First-principles data

- InGa₂AlP₄ in Pm, substitutional Pb impurity at the In site, substitution level 1/4: PET-MAD-S 1.6 (machine-learned potential) ΔE_sub 1.45 eV
- CuGaSiSe₄ in I-4, substitutional Cd impurity at the Ga site, substitution level 1/5: PET-MAD-S 1.6 (machine-learned potential) ΔE_sub 0.51 eV
- rutile (titanium(IV) oxide), substitutional Ni impurity at the Ti site, substitution level 1/16: GGA-PBEsol ΔE_sub 7.92 eV
- HfTi4Mo3Si8 in Pmm2, As substituting for Si (site 2 of 4), 1 in 16: WC (remark: doubtful: it includes the strain energy of another functional's geometry) ΔE_sub 0.36 eV
- MgInAlTe₄ in I-4, substitutional Cd impurity at the In site, substitution level 1/5: GGA-PBEsol ΔE_sub 0.69 eV
- Ga2AlAs3 in C2221, Zn substituting for Ga (site 1 of 2), 1 in 8: r2SCAN+SOC ΔE_sub 0.88 eV
- Mo₃B₂ in P4/mbm, substitutional Pt impurity at the Mo site (12-fold site), substitution level 1/18: PET-OMat-S (machine-learned potential) ΔE_sub 0.08 eV
- LaAlTe2 in Pm, Bi substituting for Te (next to 1 Al), 1 in 12: r2SCAN+D4+SOC ΔE_sub 1.91 eV
- CoVO₄ in C2/m, substitutional Hf impurity at the vanadium site, substitution level 1/6: r²SCAN ΔE_sub -1.07 eV
- La₂AgCu in Pmn2₁, substitutional Pt impurity at the Ag site, substitution level 1/8: GGA-PBEsol ΔE_sub -1.96 eV
- Zr₄SiC₂ in Cmcm, substitutional P impurity at the C site, substitution level 1/8: HSE (remark: doubtful: it includes the strain energy of another functional's geometry) ΔE_sub -0.70 eV
- Mg₂HfIn in P4/mmm, substitutional Cd impurity at the In site, substitution level 1/8: HSE ΔE_sub 0.57 eV
- HfNbSn₂S₈ in P3m1, substitutional Sb impurity at the Sn site (site 2 of 2), substitution level 1/6: rVV10 ΔE_sub 0.95 eV
- Nb4RhPt3 in P4/mmm, Zr substituting for Nb (next to 4 Nb and 8 Pt), 1 in 16: HSE (remark: doubtful) ΔE_sub -0.29 eV
- AgHg₂InTe₄ in I-42m, substitutional Al impurity at the Hg site, substitution level 1/8: HSE (remark: doubtful) ΔE_sub 0.21 eV
- Fe₄CoGe₂ in R-3m, substitutional Al impurity at the Fe site (next to 3 Co, 7 Fe and 4 Ge), substitution level 1/16: r²SCAN ΔE_sub 0.03 eV
- ZrFeNi₄ in F-43m, substitutional Cu impurity at the Ni site, substitution level 1/16: HSE (remark: doubtful: it includes the strain energy of another functional's geometry) ΔE_sub 0.18 eV
- HfRuRhIn in F-43m, Ga substituting for In, 1 in 8: r²SCAN ΔE_sub -0.43 eV
- Y₅Ge₃ in P6₃/mcm, substitutional La impurity at the Y site (8-fold site), substitution level 1/20: r2SCAN+SOC (remark: doubtful: it includes the strain energy of another functional's geometry) ΔE_sub 0.45 eV
- Y₂PdAs₂ in P6₃mc, substitutional Pt impurity at the Pd site, substitution level 1/8: r²SCAN ΔE_sub -0.17 eV
- Ca2AlGeAs in P-1, Si substituting for As, 1 in 6: AM05 (remark: doubtful: it includes the strain energy of another functional's geometry) ΔE_sub 2.25 eV
- Ca2SnO4 in Pbam, Cd substituting for Sn, 1 in 4: GGA-PBEsol (remark: doubtful) ΔE_sub 5.12 eV
- ordered Ge₀.₂₅Si₀.₇₅ in P3m1, substitutional Sn impurity at the Si site (site 3 of 6), substitution level 1/24: r²SCAN ΔE_sub 0.61 eV
- SrMg₄Y₃ in P4/mmm, substitutional Ag impurity at the Mg site, substitution level 1/16: MS0 (remark: doubtful: it includes the strain energy of another functional's geometry) ΔE_sub -0.47 eV